Simulation summary

- RuAl2Co (space group Fm-3m), (110) surface, 4.1 Å film: DFT-PBE average DOS within approximately ±0.2 eV of the Fermi level 1.605 states/eV per atom
- SiO2 (space group P1), neutral O monovacancy (site 4 of 8), 24-atom supercell, O-rich conditions: DFT-r2SCAN (remark: doubtful: it includes the strain energy of another functional's geometry) formation enthalpy 6.03 eV
- GeSi3O8 (space group Cmmm), Ag on the Si site (site 1 of 2), 1 out of 6: DFT (LDA) (remark: doubtful) M_tot per cell 0.500 Bohr magnetons, largest atomic spin magnetic moment 0.178 Bohr magnetons
- BiSbTe3 (space group R3m), isolated sheet, 3L: PBEsol+D3(BJ) (remark: doubtful) ionization potential (IP) 4.87 eV